First-principles data

the RPA on the rivals' mixture (on r2SCAN's orbitals) predicts that ScGaAlN3 [Cc] has a RPA energy with respect to decomposition products of 152 meV per atom.

r2SCAN's bands fitted to HSE06's (with spin-orbit coupling) predicts that CsAu (caesium auride) [Fm-3m] (temperature: 600, bands: hse06, carriers: electrons, doping: 19) has a HSE06 band gap of the underlying bands, including spin–orbit coupling of 2.33 eV.